First-principles data

According to r2SCAN, Nb₁₁Os (Immm, No. 71) (under 3 GPa) has a longest Os–neighbour distance in the first coordination sphere of 2.803 angstrom and a volumetric strain of -1.527 %.
At the r2SCAN level, orthorhombic OsB₂ (Pmmn, No. 59) ((001) plane strained biaxially by +1%) shows a longest Os–neighbour distance in the first coordination sphere of 2.294 angstrom and an εzz (z normal to the (001) plane) of -0.401 %.
At the r²SCAN+D3(BJ) level, OsHBr₆ (C2/m, No. 12) (under 8 GPa) shows a longest Os–neighbour distance in the first coordination sphere of 2.465 angstrom and a volumetric strain of -22.25 %.